Calculated properties

Within r2SCAN+rVV10, the etch step (*O)3SiF + COF2(g) → (*O)2SiF2 + *OCOF (COF2 breaking the Si-O back bond) on amorphous SiO₂ surface bearing 4.1 OH per square nanometer (at the silicon atom that originally has one 1.58 Å Si-F bond and 1.60, 1.61 and 1.63 Å Si-O bonds, losing the 1.63 Å bond, 1.45 nm² per cell) (remark: one patch of a glass that a learned potential made; one site of one small amorphous model; the reference surface relaxed to a lower form; the surface is metastable, as it has a lower form) is found to have a newly formed Si–F bond distance in the product state of 1.58 Å and a newly formed O–C bond distance in the product state of 1.32 Å.